First-principles data

compound & space group & system & method & remark & result \\
\hline
Ga3AlO6 & Cm & -0.75% uniaxial strain along [001] & SevenNet-0 (machine-learned potential) & - & energy relative to the unstrained structure 0.386 meV atom⁻¹; uniaxial tensile stress (negative in compression) -1.561 GPa \\
Ti$_2$LaKO$_6$ & Amm2, no. 38 & -1% uniaxial strain along [100] & PBEsol & - & energy relative to the unstrained structure 1.069 meV atom⁻¹; uniaxial tensile stress (negative in compression) -2.777 GPa \\
NiFe$_5$ & Cmmm, no. 65 & +0.5% uniaxial strain along [100] & EAM (force field) & - & energy relative to the unstrained structure 0.113 meV atom⁻¹; uniaxial tensile stress (negative in compression) 0.639 GPa \\
beta-Sn-type InSb & - & +0.8% biaxial strain in the (001) plane & r2SCAN & doubtful & energy relative to the unstrained structure 1.369 meV atom⁻¹ \\
NbTi$_4$N$_5$ & R$\bar{3}$m, no. 166 & +1.5% uniaxial strain along [11-20], other dimensions held & PET-MAD-S 1.6 (machine-learned potential) & - & energy relative to the unstrained structure 2.763 meV atom⁻¹; uniaxial tensile stress (negative in compression) 6.043 GPa \\
Sr2ZrSnO6 & I4/m & -1% biaxial strain in the (110) plane & rigid-ion Morse (force field) & - & energy relative to the unstrained structure 3.215 meV atom⁻¹; avg. in-plane stress (+ = tension) -3.849 GPa \\
wurtzite BN & - & +2% biaxial strain in the (11-20) plane & PBEsol & - & energy relative to the unstrained structure 14.29 meV atom⁻¹; avg. in-plane stress (+ = tension) 19.23 GPa \\
InGaNAs & R3m & +1.5% shear strain between [0001] and [1-100] & MACE-MPA-0 (machine-learned potential) & - & energy relative to the unstrained structure 0.299 meV atom⁻¹; tangential stress 0.327 GPa \\
NaBiS2 & R-3m & +2.25% biaxial strain in the (0001) plane & LDA & - & energy relative to the unstrained structure 6.953 meV atom⁻¹; avg. in-plane stress (+ = tension) 2.097 GPa \\
AlGaInN$_3$ & Cc, no. 9 & +0.8% uniaxial strain along [010] & PET-OMAD-S (machine-learned potential) & - & energy relative to the unstrained structure 0.574 meV atom⁻¹; uniaxial tensile stress (negative in compression) 1.853 GPa \\
ordered In$_{1.5}$Ga$_{0.5}$O$_3$ & R3, no. 146 & -0.8% biaxial strain in the (0001) plane & PBEsol & - & energy relative to the unstrained structure 1.836 meV atom⁻¹; avg. in-plane stress (+ = tension) -2.781 GPa \\
Si4CSn3 & Pm & +0.8% uniaxial strain along [100] & MACE-MPA-0 (machine-learned potential) & - & energy relative to the unstrained structure 0.222 meV atom⁻¹; uniaxial tensile stress (negative in compression) 0.393 GPa \\
VTiO$_4$ & Cmmm, no. 65 & +1% biaxial strain in the (010) plane & PET-OMat-S (machine-learned potential) & - & energy relative to the unstrained structure 3.394 meV atom⁻¹; avg. in-plane stress (+ = tension) 5.030 GPa \\
ZnSe & - & +1% uniaxial strain along [111] & PBE & - & energy relative to the unstrained structure 0.787 meV atom⁻¹; uniaxial tensile stress (negative in compression) 0.989 GPa \\
NbZrHfN$_3$ & Imm2, no. 44 & -2% uniaxial strain along [100] & PET-MAD-S 1.6 (machine-learned potential) & - & energy relative to the unstrained structure 3.670 meV atom⁻¹; uniaxial tensile stress (negative in compression) -5.060 GPa \\
Al$_2$Ga$_2$SiO$_8$ & C2/m, no. 12 & -0.8% biaxial strain in the (001) plane & PBE & - & energy relative to the unstrained structure 1.569 meV atom⁻¹; avg. in-plane stress (+ = tension) -2.750 GPa \\